Computed values

Calculations on LiNbRhTl (F-43m) with HSE06 hybrid DFT yield a calculated band gap of 1.3 eV.

Calculations on In3AlAs4 (P3m1) (biaxially strained by +0.75% in the (0001) plane) with MGGAC yield a calculated band gap of 1.5 eV.

Calculations on Ga4Al3As7 (R3m) with rev-vdW-DF2 yield a calculated band gap of 0.8 eV.

With HSE03, we obtain for fluorite-type strontium chloride (ε_biax = +2.4% in the (111) plane, all other strains zero) a calculated band gap of 6.2 eV. Measurements on unstrained SrCl2 (Fm-3m) find a band gap of 7.5 eV.

Calculations on MgZn3S2Te2 (C2) with HSE06 hybrid DFT yield a calculated band gap of 2.7 eV.

With PBE0-1/3, we obtain for CsClF6 (R-3) a calculated band gap of 6.3 eV.

With HSE06 hybrid DFT, we obtain for Hg7Sn (Fm-3m) a calculated band gap of 0.0 eV.

Calculations on Ra2LaSbO6 (R-3) (uniaxially strained by +1.5% along [11-20]) with HSE06 hybrid DFT yield a calculated band gap of 5.5 eV.